Mo₂S₁₀Sn₂W (P1), In_Sn center, 1 in 4 / rVV10 / theoretical widest DOS gap near the Fermi level EF 0.345 eV / theoretical HOMO-LUMO energy gap ΔEHL 0.000 eV
TaMoN (P4/nmm), Se substituting for N, 25% Se / GGA-PBEsol / near-Fermi-level density of states (DOS, window half-width ≈ 0.4 eV) 0.338 states/eV per atom
In5N2PAs2 (Cm), Sn substituting for As, 1 in 6 / GGA-PBEsol / substitution energy 1.3 eV
MgO₆Zn₅ (C2/m) / rigid-ion Morse (force field) / lowest optical phonon frequency at Γ (imaginary shown as negative) 148.3 cm^-1
Ag₂HgS₃SnTe (Cm), (010) facet, 8.2 Å film / GGA-PBEsol / ionization potential 5.8 eV
Sr3Al2O6 (I4/mmm), (101) surface, 3.7 Å film / GGA-PBEsol / conduction band minimum below the vacuum level 2.2 eV
CoNi₂Si₄V₂ (P3m1) / HSE / total magnetic moment per atom 0.3 μB/atom
Ca₈Mg₂Rh (C2/m), (001) facet, 13.4 Å film / HSE / near-Fermi-level density of states (DOS, window half-width ≈ 0.2 eV) 0.746 states/eV per atom